First-principles data

compound  space group  case  theory  remark  ⁹¹Zr Fermi contact term A_iso [MHz]
baddeleyite (zirconium(IV) oxide)  -  defect pair of Nb incorporated on the Zr sublattice and Sr incorporated on the Zr sublattice, charge 0, spin 1/2, about C1 symmetry, nucleus: Zr with 7 O at 2.04 to 2.32 Å, 3.91 Å from the atom with the most spin  HSE06 hybrid DFT  this charge is never the stable one; the isotropic part is numerically unsure by about 3 MHz; the isotropic part lacks core polarization  -7.24
hafnium zirconate  Pc  defect pair of Al incorporated on the Zr sublattice and W incorporated on the Hf sublattice, polar orthorhombic phase, Hf and Zr in alternate (001) planes, charge -1, spin 1, about C1 symmetry, nucleus: Zr with 7 O at 2.04 to 2.28 Å, 3.46 Å from the atom with the most spin  DD-PBE0 on HSE06 geometries  hardly checked against measurements for such a metal; the isotropic part is numerically unsure by about 3 MHz; the isotropic part lacks core polarization  -6.96
w-aluminium nitride  -  defect pair of Y incorporated on the Al sublattice and Zr incorporated on the Al sublattice, charge -1, spin 1, about Cs symmetry, nucleus: Zr with 5 N at 2.10 to 2.79 Å, part of the defect and with the most spin  DD-PBE0 on HSE06 geometries  hardly checked against measurements for such a metal; sensitive to the k-mesh; much of the isotropic part may be the PAW potential's error; the isotropic part is numerically unsure by about 3 MHz; the orbital term is left out, and may be large; the isotropic part lacks core polarization  15.1
zircon (ZrSiO₄)  -  Al incorporated on the Si sublattice, charge 0, spin 1/2, about Cs symmetry, nucleus: Zr with 8 O at 2.07 to 2.30 Å, 2.22 Å from the atom with the most spin  r2SCAN on HSE06 geometries  a lower, rearranged state exists; the isotropic part is numerically unsure by about 3 MHz; the isotropic part lacks core polarization; in a test radical the isotropic part was over 25% off the all-electron value  7.15